Task: estimate the r2SCAN+rVV10 result for Lu2SnO4 [I4/m, tetragonal].
Answer: formation energy per atom -3.09 eV atom⁻¹

Task: estimate the r2SCAN meta-GGA result for the TaSiAs (0 0 1) surface [P4/nmm, tetragonal].
Answer: workfunction 5.21 eV

Q: What does r2SCAN meta-GGA give for NiNb2N4 [Pbam, orthorhombic]?
A: The ρ is 7.24 g/cm³, the energy relative to competing phases is 151 meV/atom, the crystal binding energy relative to isolated atoms is 5.91 eV atom⁻¹ and the density of states at the Fermi level is 0.20 per eV per atom.

Task: estimate the isotropic Eliashberg theory in r2SCAN result for Pa2AlC2 [I4/mmm, tetragonal].
Answer: r2SCAN superconducting transition temperature from isotropic Eliashberg theory 0.0 K

Task: estimate the r2SCAN meta-GGA result for TaSi2N4 [P6_3/mmc, hexagonal].
Answer: total magnetic moment per atom 0.00 Bohr magnetons per atom

Task: estimate the r2SCAN+rVV10 result for SnSe7 [P-1, triclinic].
Answer: volume per atom 27.2 A^3/atom

Q: What does HSE06 hybrid DFT give for MgAgAs-type TiPtGe?
A: The theoretical band gap is 1.63 eV.

Task: estimate the r2SCAN meta-GGA result for Co6Pt2C [Fm-3m].
Answer: volume per atom 11.2 A^3/atom

Task: estimate the r2SCAN meta-GGA result for Li20Ni6N9 [P-62m, hexagonal].
Answer: formation energy per atom -0.41 eV atom⁻¹

Q: What does r2SCAN meta-GGA give for the MnNiAs (1 0 0) surface [F-43m, cubic]?
A: The workfunction is 4.10 eV.

Q: What does r2SCAN meta-GGA give for Fe3CoCuAl5 [Pm, monoclinic]?
A: The bulk modulus B is 129 GPa.

Q: What does r2SCAN+rVV10 give for Bi2ZrO5 [P21/c]?
A: The ρ is 8.22 g/cm³, the energy relative to competing phases is 19 meV/atom and the crystal binding energy relative to isolated atoms is 5.41 eV atom⁻¹.

Task: estimate the r2SCAN+rVV10 result for SbSe2 [C2/m] (no spin).
Answer: formation energy per atom -0.22 eV atom⁻¹

Task: estimate the PBEsol+DMFT at 600 K with a fixed double counting result for TiAl3-type VPd3 (double counting: fixed, bands: pbesol, kelvin: 600).
Answer: smaller of the magnetic-ion shares of the valence and conduction band edge states in DMFT, taken as 0 when no gap exists or a wide band sets it 0.00 %

Task: estimate the r2SCAN+rVV10 result for SbSe3 [P1].
Answer: total magnetic moment per atom 0.00 Bohr magnetons per atom

Task: estimate the r2SCAN meta-GGA result for Zr9C [P6_322, hexagonal].
Answer: ρ 6.31 g/cm³, energy relative to competing phases 56 meV/atom, crystal binding energy relative to isolated atoms 6.05 eV atom⁻¹ and density of states at the Fermi level 0.85 per eV per atom

Q: What does r2SCAN meta-GGA give for K2BaSrO3 [R3m, rhombohedral] (non-spin-polarized)?
A: The ρ is 4.06 g/cm³ and the crystal binding energy relative to isolated atoms is 4.08 eV atom⁻¹.

Task: estimate the r2SCAN meta-GGA result for LuCoTl2 [Pmma, orthorhombic].
Answer: formation energy per atom -0.12 eV atom⁻¹

Task: estimate the HSE06 hybrid DFT result for calcium silicon nitride (CaSiN2) [I-42d, tetragonal].
Answer: theoretical lowest direct bandgap 5.58 eV
In experiments on CaSiN2 (orthorhombic, Pbca), the optical gap is 4.16 eV (approximate value, diffuse reflection spectrum).

Task: estimate the r2SCAN meta-GGA result for barium dimolybdate (BaMo2O7) [P-1, triclinic].
Answer: volume per atom 14.8 A^3/atom

Q: What does r2SCAN+U+rVV10 give for Li2SnF6 [P42/mnm]?
A: The ρ is 4.14 g/cm³.

Q: What does r2SCAN+U+rVV10 give for BiTiO3 [Pnma, orthorhombic]?
A: The total magnetic moment per atom is 0.00 Bohr magnetons per atom.

Task: estimate the r2SCAN meta-GGA result for CsSr4YAs4 [P6_3/mmc, hexagonal].
Answer: volume per atom 36.7 A^3/atom

Task: estimate the r2SCAN meta-GGA result for LiMgHfNbO6 [R3].
Answer: theoretical band gap 4.65 eV

Task: estimate the r2SCAN meta-GGA result for Nb3Ru [Pm-3n].
Answer: shear modulus of elasticity 77 GPa and Young's modulus (Y) 207 GPa

Q: What does r2SCAN meta-GGA give for Ag3GaSiO5 [P2_1/c, monoclinic]?
A: The volume per atom is 13.7 A^3/atom.

Q: What does r2SCAN meta-GGA give for TiWN2 [P4/mmm, tetragonal]?
A: The total magnetic moment per atom is 0.00 Bohr magnetons per atom.

Task: estimate the r2SCAN+rVV10 result for cobalt bromide (CoBr2) [I-42d, tetragonal].
Answer: formation energy per atom -0.59 eV atom⁻¹
Experimentally, CoBr2 (P-3m1) has a formation enthalpy of -55.5 kcal/mol (298 K).

Task: estimate the r2SCAN+U result for iron tetrafluoride (FeF4) [I4_1/amd, tetragonal].
Answer: shear modulus of elasticity 39 GPa and Young's modulus (Y) 97 GPa

Q: What does r2SCAN meta-GGA give for FePd6Au [P4/mmm, tetragonal]?
A: The volume per atom is 15.0 A^3/atom.

Task: estimate the r2SCAN meta-GGA result for Ti3B4C [P6_3/mmc, hexagonal].
Answer: shear modulus of elasticity 245.9 GPa and Young's modulus (Y) 559 GPa

Q: What does r2SCAN meta-GGA give for Fe2Ga3Al5 [Pbcm, orthorhombic]?
A: The ρ is 5.07 g/cm³, the energy relative to competing phases is 54 meV/atom, the crystal binding energy relative to isolated atoms is 3.69 eV atom⁻¹ and the density of states at the Fermi level is 0.18 per eV per atom.